First-principles data

Q: What does r²SCAN give for the Cu–Si complex (Cu_Ga–Si_As) in zincblende gallium arsenide in F-43m, no. 216 (charge -1, atom: As with 1 Cu at 2.35 Å and 3 Ga at 2.43 to 2.46 Å, 2.4 Å from the defect)?
A: The ground-state Bader charge of As is -0.61 e and the As Bader charge variation ΔQ with respect to the perfect lattice is 0.06 e.